DFT results

We ran PBE+D3(BJ) on Mg2ZnCl6 in C2/m (remark: doubtful) and found that its hole effective mass (harmonic mean over directions) is 2.268 mₑ. We ran LAK on MgZn2Te3 in Imm2 and found that its hole effective mass (harmonic mean over directions) is 0.311 mₑ.